non-crystalline In2O3, reaction In-O + CH3OH → In-OCH3 + H-O of one molecule with one In-O bond, at one 2.19 Å bond picked as typical, with the attacked In bonded to 6 O, and the leaving O to 4 In at angles of 97°, 98° and 99° to the bond, before the molecule comes by r2SCAN+rVV10 (remark: a learned potential made the glass) → Bader charge of the attacked In 1.93 e, Bader charge of the leaving O -1.27 e